First-principles data

formula & system & theory & remark & result \\
\hline
V_O+2H defect near the interface of Al2O3 on GaAs(001) with an Ga-terminated surface & 0.1 Å into the amorphous Al2O3 from interface 1, the upper cation-terminated (001) face of GaAs against Al2O3 & HISS & one site in one model; includes a wider rearrangement of the stack; a lower structure may be missing; not checked against measurements & binding energy (positive if bound) relative to 2 free H atoms (charge +2 before and after) 3.71 eV; binding energy (positive if bound) relative to 2 free H atoms (Fermi level at mid-gap of GaAs) 3.71 eV \\
O vacancy decorated with 2 H atoms near the amorphous Al2O3/amorphous SiO2 interface & depth in a-Al2O3 = 2.6 Å, relative to interface 1 & hybrid DFT (HSE06) & one site in one model; a nearby site is lower; a lower state of another sort isn't counted; a lower structure may be missing; the passivant doesn't stay bonded at the defect; includes a wider rearrangement of the stack; not checked against measurements & binding energy (positive if bound) relative to 2 free H atoms (charge +2 before and after) 5.70 eV; binding energy (positive if bound) relative to 2 free H atoms (Fermi level at mid-gap of amorphous Al2O3) 5.70 eV \\
O vacancy decorated with 2 H atoms near the amorphous La2O3/amorphous HfO2 interface & depth in a-HfO2 = 0.5 Å, relative to interface 1 & hybrid DFT (HSE06) & one site in one model; its depth differs with its charge; not checked against measurements & binding energy (positive if bound) relative to 2 free H atoms (charge +1 before and after) 4.92 eV \\
an O vacancy with added 2 H near the interface of SiO2 on 4H-SiC(11-20) & 0.6 Å into the amorphous SiO2 from interface 1 & DFT (r2SCAN) & one site in one model; the passivant doesn't stay bonded at the defect; the defect moves or rebonds away from this site; not checked against measurements & binding energy (positive if bound) relative to 2 free H atoms (charge +1 before and after) 6.92 eV; binding energy (positive if bound) relative to 2 free H atoms (Fermi level at the VBM of 4H-SiC) 6.83 eV \\
an N vacancy with added 2 H near the interface of Si3N4 on the polar faces of GaN & 6.0 Å into the GaN from interface 2, the N face, (000-1), of GaN against Si3N4 & hybrid DFT (HSE06) & one site in one model; its depth differs with its charge; not checked against measurements & binding energy (positive if bound) relative to 2 free H atoms (charge +3 before and after) 7.06 eV; binding energy (positive if bound) relative to 2 free H atoms (charge +2 before and after) 5.08 eV; binding energy (positive if bound) relative to 2 free H atoms (Fermi level at the VBM of GaN) 7.06 eV; binding energy (positive if bound) relative to 2 free H atoms (Fermi level at mid-gap of GaN) 4.49 eV \\
near-interface V_Ga-2H complex at Al2O3 on GaN(0001) & 0.8 Å from the Al2O3/Ga-face GaN(0001) interface (interface 1), on the GaN side & DFT (r2SCAN) & one site in one model; the defect moves or rebonds away from this site; includes a wider rearrangement of the stack; a broken-symmetry spin state; not checked against measurements & binding energy (positive if bound) relative to 2 free H atoms (charge +1 before and after) 8.20 eV \\
V_S–2H complex near the a-SiO2/monolayer MoS2 interface & 1.5 Å from interface 1, on the MoS2 monolayer side & r2SCAN+rVV10 & one site in one model; a broken-symmetry spin state; not checked against measurements & binding energy (positive if bound) relative to 2 free H atoms (charge -1 before and after) 4.96 eV; binding energy (positive if bound) relative to 2 free H atoms (Fermi level at the CBM of monolayer MoS2) 4.96 eV \\
a regular Ge-Ge bond with added 2 H near the interface of GeO2 on Ge(001) & 1.1 Å into the Ge from interface 1 & hybrid DFT (HSE06) & one site in one model; the passivant doesn't stay bonded at the defect; its depth differs with its charge; not checked against measurements & binding energy (positive if bound) relative to 2 free H atoms (Fermi level at the VBM of Ge) 4.43 eV \\
an O vacancy with added 2 H near the interface of amorphous SiO2 on amorphous InGaZnO4 (model 2) & 0.4 Å into the amorphous SiO2 from interface 1 & HISS & one site in one model; includes a wider rearrangement of the stack; an unsure charge correction; not checked against measurements & binding energy (positive if bound) relative to 2 free H atoms (charge +2 before and after) 7.04 eV \\
missing oxygen atom with 2 added hydrogen atoms near the interface of o-HfO2(100) on a-SiO2 & in orthorhombic HfO2, 0.3 Å from interface 1 & hybrid DFT (HSE06) & one site in one model; includes a wider rearrangement of the stack; the passivant doesn't stay bonded at the defect; its depth differs with its charge; not checked against measurements & binding energy (positive if bound) relative to 2 free H atoms (Fermi level at the VBM of orthorhombic HfO2) 10.89 eV \\
O vacancy decorated with 2 H atoms near the amorphous ZrO2/amorphous SiO2 interface & depth in a-ZrO2 = 0.3 Å, relative to interface 1 & hybrid DFT (HSE06) & one site in one model; a lower structure may be missing; not checked against measurements & binding energy (positive if bound) relative to 2 free H atoms (charge +2 before and after) 4.84 eV \\
V_S–2H complex near the a-HfO2/monolayer MoS2 interface & 1.5 Å from interface 1, on the MoS2 monolayer side & HSE06+D3(BJ) & one site in one model; the passivant doesn't stay bonded at the defect; a broken-symmetry spin state; its depth differs with its charge; not checked against measurements & binding energy (positive if bound) relative to 2 free H atoms (charge +1 before and after) 7.99 eV \\